PBEsol run on Hf2 S1 Se5 Ta1, niobium substituting for tantalum in a sheet, 1 in every 5 substituted (remark: doubtful) finished: E_vac − EF = 5.03 eV
PBEsol run on Ge1 Hf1 Ti1 (P-62m, #189), (10-10) slab, t_film = 12.1 Å finished: E_vac − EF = 3.91 eV